Simulation summary

compound	symmetry	system	functional	remark	result	lab value
Ba3La	Cmmm	-	HISS	-	bulk modulus B 12 GPa	-
orthorhombic Y<sub>3</sub>SbSe<sub>2</sub>	Immm, orthorhombic	on the lattice of Y3SbTe2	GGA-PBEsol	without LO-TO splitting	maximum zone-center phonon frequency (no LO-TO splitting) 184 1/cm	-
tetragonal MgZn<sub>4</sub>O<sub>5</sub>	I4/mmm, tetragonal	-	HSE	-	theoretical bandgap 3.1 eV	Zn0.8Mg0.2O (alloy, wurtzite, P63mc): optical gap = 3.75 eV (film, 300 K, nominal composition, Mg fraction 0.1725 by EDX, Tauc plot of absorption)
B4As3P	Cm	-	RPA@r²SCAN	-	ΔE<sub>f</sub> -0.2 eV per atom	-